{"compound": "BaPdGe (barium palladium germanide)", "space_group": "No. 198", "system": "(0 0 1) facet, 6.7-Å-thick slab", "method": "WC", "computed band gap [eV]": 0.00}
{"compound": "InAl2P2As", "space_group": "I-4m2", "system": "(100) surface, 8.0 Å film", "method": "HISS", "ionization potential [eV]": 6.14}
{"compound": "ordered Sn0.4Si0.1Ge0.5", "space_group": "No. 8", "system": "neutral Si_Ge defect (site 5 of 5), 30-atom supercell, referenced to the pure elements", "method": "LDA", "formation energy [eV]": 0.14}
{"compound": "Li2In2SiS6", "space_group": "Cc", "system": "neutral Li-on-Si antisite, 44-atom cell, from the pure elements", "method": "r2SCAN", "formation energy [eV]": 2.88}
{"compound": "PdNiGe (palladium nickel germanide)", "space_group": "No. 189", "system": "(10-10) facet, 16.1-Å-thick slab", "method": "HSE06", "remark": "doubtful: it includes the strain energy of another functional's geometry", "surface energy [J/m²]": 1.63}
{"compound": "Cr-Fe compound Cr3Fe", "space_group": "No. 166", "system": "(0001) facet, 4.8-Å-thick slab", "method": "PBEsol", "density of states within about 0.2 eV of the Fermi level [states/eV per atom]": 1.097, "spin polarisation near the Fermi level [%]": -14.63, "largest spin moment on one atom [μB]": 2.424}
{"compound": "Ca-Ag-Zn-Ga compound Ca4Ag2ZnGa", "space_group": "No. 166", "system": "(11-20) facet, 5.1-Å-thick slab", "method": "WC", "density of states within about 0.2 eV of the Fermi level [states/eV per atom]": 0.693}
{"compound": "Ca2CdO3 (calcium cadmium oxide)", "space_group": "No. 164", "method": "MACE-MPA-0 (machine-learned potential)", "volume [Å³ per atom]": 13.9}
{"compound": "Zr3Mo3N4", "space_group": "R32", "system": "V substituting for Zr, 1 in 12", "method": "HSE06", "substitution energy [eV]": 0.97}
{"compound": "Y2Au2SiGe", "space_group": "No. 8", "method": "r2SCAN", "volume [Å³ per atom]": 20.8}
{"compound": "V4ZnC2S", "space_group": "No. 187", "method": "HSE06", "density of states within about 0.4 eV of the Fermi level [states/eV per atom]": 0.460}
{"compound": "orthorhombic perovskite barium titanate", "system": "Zr_Ti defect, 1 of 8 replaced", "method": "HSE06", "computed widest gap near the Fermi level [eV]": 3.816, "computed gap between filled and empty levels [eV]": 3.816, "expt.": "undoped BaTiO3 (tetragonal, P4mm): band gap 3.3 eV"}
{"compound": "scandium dioxide (ScO2)", "space_group": "No. 12", "system": "(0 1 0) facet, 5.0-Å-thick slab", "method": "r2SCAN+D3(BJ)", "electron affinity [eV]": 1.66}
{"compound": "Mg3Rh2Zn4", "space_group": "C2/m", "system": "(100) surface, 16.6 Å film", "method": "BLYP", "work function [eV]": 3.01}
{"compound": "Sr6Si2SO", "space_group": "C2/m", "method": "MS1", "mean electron effective mass [electron masses]": 0.32}
{"compound": "NaBH3", "space_group": "No. 2", "method": "HSEsol", "computed widest gap near the Fermi level [eV]": 5.796, "computed gap between filled and empty levels [eV]": 5.796}